Compound	Symmetry	Theory	Lowest q = 0 optical phonon frequency ν_opt (minus sign if imaginary) [1/cm]
LaYO2Te	I4mm	MACE-MPA-0 (machine-learned potential)	53.27
ordered InAs0.6Sb0.4	C2/m, no. 12	MACE-MPA-0 (machine-learned potential)	22.39
SrSnF6	Fm-3m, no. 225	PBEsol+D3(BJ)	-51.71
La2PbI2	P-3m1, no. 164	SevenNet-l3i5+D3(BJ) (machine-learned potential)	48.36
HfNbCSn	P-3m1	DFT-PBEsol	64.83
MnGa12	Im-3	DFT-PBEsol	82.82
FeCo4	R-3m, no. 166	SevenNet-l3i5 (machine-learned potential)	141.1
IrRhZn4Si2	P-6m2	PET-MAD-S 1.6 (machine-learned potential)	74.66
ordered Mg0.8Zn0.2Se	R3m, no. 160	DFT-PBEsol	32.69
VNbO4	Pbcn, no. 60	PET-OMat-S (machine-learned potential)	87.88
Sc4Cu2ZnAl	R-3m, no. 166	PET-MAD-S 1.6 (machine-learned potential)	78.64
MnIr2Al3	P4/mmm	SevenNet-l3i5 (machine-learned potential)	83.56
Ti5As2S	Pbam	PET-MAD-S 1.6 (machine-learned potential)	88.69
In2GaSb3	Imm2, no. 44	PET-OMat-S (machine-learned potential)	35.54
AgCuAl	P21/m	EAM (force field)	85.34
Zr2TiGe2	P4/mbm, no. 127	DFT-PBEsol	113.5
TaNbSi	Fmmm	PET-MAD-S 1.6 (machine-learned potential)	125.0
B2NP	Pmn21, no. 31	PET-MAD-S 1.6 (machine-learned potential)	260.1
MgAgBi	P4/nmm, no. 129	DFT-PBEsol	37.58
FeRhNi2	I4/mmm	DFT-PBEsol	186.8
Nb4W2Mo3	P-3m1	DFT-PBEsol	113.4
ordered Mg0.25Hg0.5Zn0.25Te	R3m, no. 160	PET-MAD-S 1.6 (machine-learned potential)	18.22
MgTiO3	P-1	rigid-ion Morse (force field)	131.5
TiMnSb	P4/nmm	DFT-PBEsol	101.2